First-principles data

Ta$_{2}$AlC MAX phase in P6$_{3}$/mmc, Ta(4f) photoemission peak, reference: tantalum, in space group 229
functional: DFT-r2SCAN
binding energy from the Fermi level: 22.92 eV
binding energy shift: 1.32 eV
initial state part of the shift: 1.19 eV
screening part of the shift: 0.12 eV

hexagonal Co$_{3}$Ru in P$\bar{6}$m2, Co(2p) photoemission peak, reference: CoTe2, in space group 164
functional: DFT-r2SCAN
binding energy from the Fermi level: 778.37 eV
binding energy shift: 0.31 eV
initial state part of the shift: 0.85 eV
screening part of the shift: -0.54 eV

tetragonal TiWN$_{2}$ in P4/mmm, N(1s) photoemission peak, reference: TiN, in space group 225
functional: DFT-r2SCAN
binding energy from the Fermi level: 397.95 eV
binding energy shift: 0.78 eV
initial state part of the shift: 0.88 eV
screening part of the shift: -0.11 eV

Ti3O in P-31c, O 1s core level, reference: IrO2, in space group 136
functional: DFT-r2SCAN
binding energy from the Fermi level: 531.88 eV
binding energy shift: 1.88 eV
initial state part of the shift: 1.28 eV
screening part of the shift: 0.59 eV

hexagonal Ca$_{2}$PtGe$_{3}$ in P6/mmm, Ca(2p) photoemission peak, reference: calcium, in space group 225
functional: DFT-r2SCAN
binding energy from the Fermi level: 345.70 eV
binding energy shift: -0.50 eV
initial state part of the shift: -1.12 eV
screening part of the shift: 0.61 eV

A15 V$_{3}$Pt, V(2p) photoemission peak, reference: vanadium, in space group 229
functional: DFT-r2SCAN
binding energy from the Fermi level: 512.58 eV
binding energy shift: 0.48 eV
initial state part of the shift: 0.52 eV
screening part of the shift: -0.04 eV

YAuSi in P63/mmc, Au 4f7/2 core level
functional: DFT-HSE06
binding energy from the Fermi level: 84.22 eV

tetragonal Mn$_{2}$As in P4/nmm, As(3d) photoemission peak, reference: arsenic, in space group 166
functional: DFT-r2SCAN
binding energy from the Fermi level: 40.96 eV
binding energy shift: -0.74 eV
initial state part of the shift: -0.69 eV
screening part of the shift: -0.05 eV

Ca6In2O in Fm-3m, In 3d5/2 core level
functional: DFT-HSE06
binding energy from the Fermi level: 440.30 eV

tetragonal HfCo$_{2}$Si$_{2}$ in I4/mmm, Hf(4f) photoemission peak, reference: hafnium, in space group 194
functional: DFT-r2SCAN
binding energy from the Fermi level: 14.84 eV
binding energy shift: 0.64 eV
initial state part of the shift: 0.58 eV
screening part of the shift: 0.07 eV

tetragonal CoIn$_{3}$ in P4$_{2}$/mnm, In(3d) photoemission peak, reference: indium, in space group 139
functional: DFT-r2SCAN
binding energy from the Fermi level: 444.09 eV
binding energy shift: 0.19 eV
initial state part of the shift: 0.12 eV
screening part of the shift: 0.07 eV

hexagonal Zr$_{5}$Ge$_{3}$ in P6$_{3}$/mcm, Ge(3d) photoemission peak, reference: germanium, in space group 227
functional: DFT-r2SCAN
binding energy from the Fermi level: 28.32 eV
binding energy shift: -1.04 eV
initial state part of the shift: -0.84 eV
screening part of the shift: -0.20 eV